Calculations on LaTiBiO6 in P312 with MACE-MPA-0 (machine-learned potential) yield a Hill shear modulus of 42.99 GPa, a modulus of elasticity (Hill average) of 115.5 GPa, a c11 of 211.9 GPa, a c12 of 117.9 GPa, a c13 of 87.40 GPa and a c33 of 139.8 GPa. Calculations on cubic ZnIrBa2O6 in No. 225 (biaxially strained by -2% in the (001) plane) with vdW-DF-cx (remark: not the ground state) yield a calculated band gap of 0.0 eV.